Calculated properties

In2GaP3 (P3m1), Si substituting for P (site 5 of 6), 16.7% Si | DFT (LDA) (remark: doubtful) | total magnetization of the cell: 0.002 Bohr magnetons | maximum local spin moment: 0.001 Bohr magnetons
ZnS (R3m), Sb substituting for S (site 1 of 3), 1 in 12 | TPSS (remark: doubtful: the moment doesn't fit the electron count, so bands are partly filled on this k-mesh) | total magnetization of the cell: 0.556 Bohr magnetons | maximum local spin moment: 0.140 Bohr magnetons
orthorhombic MgGaAlO$_4$ (Imma), Sb at the Mg position, 1 out of 4 | DFT-PBEsol | total magnetization of the cell: 0.958 Bohr magnetons | maximum local spin moment: 0.244 Bohr magnetons
rhombohedral Rb$_4$STe (R$\bar{3}$m), neutral Rb vacancy (4-fold site), 24-atom supercell | SCAN | total magnetization of the cell: 1 Bohr magnetons | maximum local spin moment: 0.154 Bohr magnetons
monoclinic Cu$_4$InGa$_3$O$_8$ (P2/m), neutral Cu vacancy (site 1 of 2), 32-atom supercell | r2SCAN+D3(BJ)-ATM | total magnetization of the cell: 1 Bohr magnetons | maximum local spin moment: 0.154 Bohr magnetons
RbLaRu2O6 (P4/mmm), neutral O vacancy (site 1 of 3), 30-atom cell | DFT-r2SCAN (remark: doubtful) | total magnetization of the cell: 11.74 Bohr magnetons | maximum local spin moment: 1.657 Bohr magnetons
antifluorite Mg2Ge (Fm-3m), Al substituting for Ge, 1 in 8 | DFT-PBEsol (remark: doubtful) | total magnetization of the cell: 0.407 Bohr magnetons | maximum local spin moment: 0.057 Bohr magnetons
rock-salt LiCl, Pt at the Li position, 1 out of 16 | DFT-PBE | total magnetization of the cell: 1 Bohr magnetons | maximum local spin moment: 0.645 Bohr magnetons